At the mBEEF level, neutral Pd on the Rh site in Ga2LaPdRh in P4/nmm (30-atom cell) shows a D(E) averaged from about 0.4 eV below to about 0.4 eV above EF of 0.549 states/eV per atom.
According to vdW-DF2, IrNb3 in Pm-3n has a D(E) averaged from about 0.4 eV below to about 0.4 eV above EF of 0.899 states/eV per atom.
According to DFT (PBEsol), neutral Fe on the Al site (site 2 of 2) in Al3FeSc12 in P4/mmm (32-atom cell) has a D(E) averaged from about 0.4 eV below to about 0.4 eV above EF of 1.357 states/eV per atom, a spin polarization near the Fermi level of -7.83 %, a net spin magnetic moment per cell of 3.205 Bohr magnetons and a maximum local spin moment of 2.439 Bohr magnetons.
At the r2SCAN meta-GGA level, GaGeMn in P4/nmm shows a D(E) averaged from about 0.4 eV below to about 0.4 eV above EF of 0.455 states/eV per atom, a spin polarization near the Fermi level of -21.28 % and a maximum local spin moment of 3.369 Bohr magnetons. Experimentally, GaGeMn (P4/nmm) has an ordered moment of 1.66 μB (Cu2Sb type, for Mn, M(I) site).
According to BEEF-vdW, a neutral Ga vacancy defect (5-fold site) in BaGa3Si in I4mm (45-atom cell) has a D(E) averaged from about 0.4 eV below to about 0.4 eV above EF of 0.291 states/eV per atom.
According to HSE06 hybrid DFT, As3Ga6N2Sb in Pmm2 has a D(E) averaged from about 0.4 eV below to about 0.4 eV above EF of 0.050 states/eV per atom.
At the DFT (PBEsol) level, Mo replacing Fe in FeIr3 in Pm-3m (11.1% Mo) shows a D(E) averaged from about 0.4 eV below to about 0.4 eV above EF of 1.160 states/eV per atom, a spin polarization near the Fermi level of 13.05 %, a net spin magnetic moment per cell of 22.61 Bohr magnetons and a maximum local spin moment of 2.623 Bohr magnetons.
At the DFT (PBEsol) level, Ba2Mg2AlGa in Imma shows a D(E) averaged from about 0.4 eV below to about 0.4 eV above EF of 0.769 states/eV per atom and an E_mix (ref. BaMgGa and BaMgAl, both P4/nmm) of 1.189 meV atom⁻¹.
At the DFT (PBEsol) level, Ag2Au5In6Sb2 in P1 shows a D(E) averaged from about 0.4 eV below to about 0.4 eV above EF of 0.315 states/eV per atom.
According to DFT (PBEsol), a neutral Sc vacancy defect in Mn4ScTi in F-43m (24-atom cell) has a D(E) averaged from about 0.4 eV below to about 0.4 eV above EF of 1.306 states/eV per atom, a net spin magnetic moment per cell of 0.000 Bohr magnetons and a maximum local spin moment of 0.000 Bohr magnetons.
At the r2SCAN+SOC level, Al replacing Ga in AsBaGaRh2 in I4mm (1 in 5) shows a D(E) averaged from about 0.4 eV below to about 0.4 eV above EF of 0.324 states/eV per atom.
According to r2SCAN+SOC, BaMg12SrZn8 in P-6m2 (remark: doubtful) has a D(E) averaged from about 0.4 eV below to about 0.4 eV above EF of 0.353 states/eV per atom.